Computed values

We ran r2SCAN on HSE06 geometries on the Nb–Zr complex (Nb_Hf–Zr_Hf) in monoclinic hafnium oxide (charge 0, spin 1/2, about C1 symmetry, nucleus: O with 1 Nb at 2.04 Å, 1 Zr at 2.04 Å and 1 Hf at 2.14 Å, 2.04 Å from the atom with the most spin) and found that its atomic spin population (Voronoi partitioning) is 0.033 electrons. When Os on the Si site (Os_Si) in 4H-silicon carbide (4H polytype, charge +2, spin 1, on the quasi-cubic site of Si, about C3v symmetry, nucleus: Os with 4 C at 1.94 Å, part of the defect and with the most spin) is calculated with PBEsol on HSE06 geometries, the atomic spin population (Voronoi partitioning) is 0.980 electrons.